Calculated properties

α-AlF₃(112̄0), reaction Al(Me2amd)* + F* + H(Me2amd)(g) → Al(Me2amd)2* + HF(g) (Me2amd = N,N'-dimethylacetamidinate) at a top Al atom (originally bonded to 5 F), 1.39 nm² surface cell
functional: HSE06-D3(BJ)//r2SCAN+rVV10
remark: not checked against measurements
reaction energy of the ligand's uptake: -0.40 eV

β-Si3N4 (P63/m), N on Si's site, net spin 0 μB at charge -3 and 1 μB at charge -4, in a metastable form at charge -3
functional: r2SCAN
remark: a lower electronic state was found; one charge is never the lowest (negative U); the same atoms are lower as another defect; an unsure charge correction; one vibration describes it poorly; from an extrapolated curve; such values missed their lab check
Huang–Rhys factor on the q = -4 potential energy surface, starting from the q = -3 structure: 60

alpha-Al₂O₃, F atom occupying an O lattice site, charge -1, atom: F with 2 Al at 1.73 to 1.91 Å and 2 O at 2.23 to 2.26 Å, part of the defect
functional: r2SCAN ΔSCF
remark: such values missed their lab check, which had only other elements
F 1s core-level shift with respect to F_O in the +1 charge state: -3.40 eV
F 1s BE shift due to initial-state effects, relative to the F-on-O defect at q = +1: -3.30 eV
F 1s XPS shift due to final-state effects (referenced to fluorine substituting for oxygen in the +1 charge state): -0.10 eV

C (Fd-3m), vacancy of C next to a vacancy of C, charge +1, spin 1/2, about Cs symmetry, nucleus: C with 3 C at 1.49 to 1.51 Å, 2.64 Å from the atom with the most spin
functional: HSE06
remark: may be spin-contaminated
smallest-magnitude principal value of the ¹³C hyperfine tensor: -67.1 MHz
A(¹³C) principal value (second largest in magnitude): -67.6 MHz
principal ¹³C hyperfine coupling constant of largest magnitude: -169 MHz
core-polarization contribution to the ¹³C isotropic hyperfine coupling constant: 40.0 MHz

near-interfacial V_O in an amorphous ZrO₂/Al₂O₃ bilayer, both layers amorphous, with the Fermi level at the a-ZrO₂ VBM and O₂ molecules as reference state, 0.6 Å into a-ZrO₂ from interface 2, bonds to 1 aluminum and 3 zirconium
functional: HSE06
remark: one site in one model; a nearby site is lower; a lower state of another sort isn't counted; a lower structure may be missing; not checked against measurements
defect formation energy E_f for q = +2: -0.97 eV

gaseous VF5⁺, doublet, cation of: vanadium pentafluoride
functional: ωB97X-D3(BJ)
Hirshfeld charge of the vanadium atom: 0.97 e
minimum Hirshfeld charge on a single F atom: -0.02 e
most positive fluorine Hirshfeld atomic charge: 0.11 e
Hirshfeld atomic spin population of vanadium: 0.01
minimum Hirshfeld spin population on any F atom: 0.00
most positive spin population of an individual fluorine atom from Hirshfeld analysis: 0.99

V (Im-3m), coherent twin boundary on (112), after sliding sideways from the ideal structure, under 3% tensile strain along the plane's normal, counting the work against that constant stress
functional: r2SCAN
remark: rough
dilatation normal to the fault plane: 0.02 angstrom

scission of surface-bound CH₂NH into surface-bound CH₂ and NH on Ru(0001)
functional: r2SCAN+rVV10//rev-vdW-DF2
remark: the same calculation in rev-vdW-DF2 missed its lab check
Ea from the adsorbed reactant: 1.07 eV
transition-state energy referenced to the vapor-phase reactant: -1.07 eV

cubic Fe (Im3̄m, cubic), substitutional Si on the Fe site at the 1/2⟨111⟩ edge dislocation, 1/2⟨111⟩(110) slip system, dislocation line along ⟨112⟩, one defect every 7.0 Å along the dislocation
functional: RPBE
remark: the same calculation in r2SCAN missed its lab check; functionals differ widely in iron; may be wrong, to judge by measurements
defect–dislocation binding energy, positive for attraction: 0.40 eV

Si(111), with one H on each top Si atom, etch step (*Si)Ge(OH)3 + HCl(g) → *SiH + GeCl(OH)3(g) (HCl breaking the last Ge-Si back bond), 1.15 nm² cell
functional: transition-state theory on HSE06-D3(BJ)//r2SCAN+rVV10 with a ωB97M-V cluster correction
remark: r2SCAN+rVV10 missed its lab check on barriers
decadic logarithm of the barrier-crossing frequency per vacant site in s⁻¹ from the gas at 1 Torr and 25 °C: -24.3
decadic logarithm of the barrier-crossing frequency per vacant site in s⁻¹ from the gas at 1 Torr and 250 °C: -13.3
decadic logarithm of the barrier-crossing frequency per vacant site in s⁻¹ from the gas at 1 Torr and 600 °C: -7.3
base-10 logarithm of the first-order rate constant in s⁻¹ for reaction of the adsorbed reactant at 25 °C: -19.7
base-10 logarithm of the first-order rate constant in s⁻¹ for reaction of the adsorbed reactant at 250 °C: -6.2
base-10 logarithm of the first-order rate constant in s⁻¹ for reaction of the adsorbed reactant at 600 °C: 1.0

the reaction Al(CH3)2Cl2* + TaCl4* → Ta(CH3)Cl4* + Al(CH3)Cl2* on Al-terminated Al3Ta(110)
functional: harmonic transition-state theory on RPBE//rev-vdW-DF2
remark: the saddle is only one stage's, and another may be higher; DFT didn't follow the whole path; further bonds break past the saddle
log10 of the reverse rate coefficient in s⁻¹ per surface site at 300 °C, for unit coverages of the reacting species: -5.4

subsurface interstitial O under the Al/Sc-terminated Al3Sc(111) surface, 1.1 O atoms/nm², most stable site up to 2.15 Å deep
functional: RPBE on rescaled rev-vdW-DF2 geometries
remark: the same calculation in rev-vdW-DF2 missed its lab check on pure metals
absorption energy E_abs (O from gaseous H₂O minus H₂, negative values exothermic): -0.52 eV
energy relative to the O adatom: 1.29 eV